DFT results

DFT (LDA) gives SnC12Si (R3m) a density of states within about 0.4 eV of the Fermi level of 0.101 states/eV per atom.
DFT (LDA) gives U2CoS5 (#15) (+4.5% equibiaxial strain in (001)) a density of states within about 0.4 eV of the Fermi level of 1.622 states/eV per atom, a spin polarisation near the Fermi level of 58.57 % and a largest spin moment on one atom of 1.657 μB.
BEEF-vdW gives La12PdAuIn4 (#189) (-0.75% equibiaxial strain in (0001)) a density of states within about 0.4 eV of the Fermi level of 1.440 states/eV per atom, an energy relative to the unstrained cell of 0.187 meV/atom and a mean in-plane stress, positive in tension of -0.264 GPa.
rMS-RPBEl predicts that MnCo2Pt8 (#12) (-3% equibiaxial strain in (100)) has a density of states within about 0.4 eV of the Fermi level of 0.849 states/eV per atom, a spin polarisation near the Fermi level of -7.24 % and a largest spin moment on one atom of 3.795 μB.
DFT-r2SCAN gives Zr2Ti3Ge4 (#14) a density of states within about 0.4 eV of the Fermi level of 0.586 states/eV per atom.
DFT-PBEsol gives K2TaAlO6 (#139) a density of states within about 0.4 eV of the Fermi level of 0.684 states/eV per atom.
DFT-r2SCAN predicts that Fe2Si (P4/mmm) (no spin) has a density of states within about 0.4 eV of the Fermi level of 1.022 states/eV per atom and an energy relative to the ferromagnetic start of 418.9 meV per Fe atom.
DFT-PBEsol gives Mn5Co6Ge (#71) (+1% uniaxial deformation along [001]) a density of states within about 0.4 eV of the Fermi level of 0.661 states/eV per atom, a spin polarisation near the Fermi level of 77.54 %, a largest spin moment on one atom of 2.799 μB, an energy relative to the unstrained cell of 1.094 meV/atom and a uniaxial stress, positive in tension of 3.085 GPa.
BEEF-vdW gives NaPb3Ta2O9 (#164) a density of states within about 0.4 eV of the Fermi level of 0.675 states/eV per atom.
DFT-r2SCAN predicts that BaRhSi (#198) has a density of states within about 0.4 eV of the Fermi level of 0.659 states/eV per atom.
GFN1-xTB (tight binding) gives Nb2MoWS6Se2 (#1) ((001) in-plane biaxial strain of -3%, no out-of-plane cell relaxation) a density of states within about 0.4 eV of the Fermi level of 0.549 states/eV per atom, an energy relative to the unstrained cell of 13.73 meV/atom and a mean in-plane stress, positive in tension of -5.352 GPa.
LDA (VWN) predicts that Mn3Pt12Cu (#123) has a density of states within about 0.4 eV of the Fermi level of 0.933 states/eV per atom, a spin polarisation near the Fermi level of 22.64 % and a largest spin moment on one atom of 3.732 μB.
HSE12s predicts that PuFe2 (#194) (remark: doubtful: the cells may be in different spin or electronic states, so their differences needn't come from the stated change) has a density of states within about 0.4 eV of the Fermi level of 0.791 states/eV per atom.
r²SCAN+rVV10 gives Cu2CrSe4 (#40) a density of states within about 0.4 eV of the Fermi level of 0.573 states/eV per atom, a spin polarisation near the Fermi level of 28.70 % and a largest spin moment on one atom of 2.150 μB.
DFT-HSE06 gives Ru2BC3 (Fmm2) a density of states within about 0.4 eV of the Fermi level of 0.393 states/eV per atom, a shear modulus (Hill average) of 156.7 GPa, a Young's modulus (Hill average) of 396.6 GPa, a Poisson's ratio (Hill average) of 0.266, a longitudinal speed of sound in a polycrystal of 7.861 km/s and a transverse speed of sound in a polycrystal of 4.440 km/s.
DFT-r2SCAN gives ordered Zr0.5Ti0.5C (#164) a density of states within about 0.4 eV of the Fermi level of 0.148 states/eV per atom, a shear modulus (Hill average) of 172.0 GPa, a Young's modulus (Hill average) of 416.8 GPa, an elastic constant C11 of 468.1 GPa, an elastic constant C12 of 125.5 GPa and an elastic constant C13 of 128.7 GPa.
DFT-PBEsol predicts that Mn8Co10NiPd (#139) (at 2.5 GPa) has a density of states within about 0.4 eV of the Fermi level of 1.133 states/eV per atom, a spin polarisation near the Fermi level of 26.64 % and a largest spin moment on one atom of 2.679 μB.
DFT-r2SCAN gives Fe2Ni9As (#123) a density of states within about 0.4 eV of the Fermi level of 0.669 states/eV per atom, a spin polarisation near the Fermi level of -51.56 % and a largest spin moment on one atom of 3.198 μB.
DFT-PBEsol gives MgHfZnCd (#139) a density of states within about 0.4 eV of the Fermi level of 0.397 states/eV per atom and an energy relative to the Pmmm order of -21.46 meV/atom.
HISS predicts that Pt9AuSn2 (#123) has a density of states within about 0.4 eV of the Fermi level of 0.569 states/eV per atom.
N12 gives Ti3VSi2N2 (P-3m1) (on the lattice of Ti3VAl2N2) a density of states within about 0.4 eV of the Fermi level of 0.617 states/eV per atom.
DFT-r2SCAN gives PbNb6Se16 (#38) a density of states within about 0.4 eV of the Fermi level of 0.425 states/eV per atom.
r²SCAN+D3(BJ) predicts that NbW3S3Se5 (#156) (at 1 GPa) has a density of states within about 0.4 eV of the Fermi level of 0.214 states/eV per atom.
PBEsol+D3(BJ) predicts that Hg3Sn3Se4Te2 (C2/m) has a density of states within about 0.4 eV of the Fermi level of 0.304 states/eV per atom.
DFT-PBEsol gives Nb16CuPt (#65) a density of states within about 0.4 eV of the Fermi level of 0.957 states/eV per atom.
DFT-r2SCAN predicts that CuPtCo2O4 (#13) (at 4 GPa) (remark: doubtful: two programs disagree under PBEsol) has a density of states within about 0.4 eV of the Fermi level of 0.254 states/eV per atom.
HISS+SOC predicts that Mg4Ir4Ga2SiGe (#107) has a density of states within about 0.4 eV of the Fermi level of 0.221 states/eV per atom.
DFT-HSE06 gives Ni9GeSb2 (P4/mmm) (-1% uniaxial strain along [001]) a density of states within about 0.4 eV of the Fermi level of 0.426 states/eV per atom, an energy relative to the unstrained cell of 0.655 meV/atom and a uniaxial stress, positive in tension of -1.712 GPa.
DFT-r2SCAN gives CuAl2O4 (Fd-3m) (at 3 GPa) a density of states within about 0.4 eV of the Fermi level of 0.422 states/eV per atom, a spin polarisation near the Fermi level of -96.61 % and a largest spin moment on one atom of 0.668 μB.
HSE12s predicts that Pu3Ga (#99) has a density of states within about 0.4 eV of the Fermi level of 0.653 states/eV per atom and a largest spin moment on one atom of 4.332 μB.
HISS predicts that Mg4Sc6HfZr (#139) ((001) in-plane biaxial strain of +2%, no out-of-plane cell relaxation) has a density of states within about 0.4 eV of the Fermi level of 0.698 states/eV per atom, an energy relative to the unstrained cell of 7.542 meV/atom and a mean in-plane stress, positive in tension of 2.402 GPa.
r²SCAN+D3(BJ) predicts that C4N5Se3 (#2) (-2% equibiaxial strain in (001)) (remark: doubtful: the average over energy may be far from the value at the Fermi level itself, and can even change the other way) has a density of states within about 0.4 eV of the Fermi level of 0.178 states/eV per atom.